DFT results

bare (110) face of RuAl, surface Ru atom (bonded to 6 Al and 4 Ru, and to Si of the adsorbate; level with the adsorbate-free surface's top heavy atom) beside intact adsorbed Si(OEt)4, coverage = 1.00/nm2 | r²SCAN ΔSCF on r²SCAN+rVV10 geometries (remark: its lab check passed, but had no case like this; at best metastable, as a reacted form is lower) | core-level Ru 3d5/2 binding-energy shift (relative to the substrate's own line): 0.05 eV | initial-state part of the Ru 3d5/2 shift (relative to the substrate's own line): 0.07 eV | final-state (screening) part of the Ru 3d5/2 shift (relative to the substrate's own line): -0.02 eV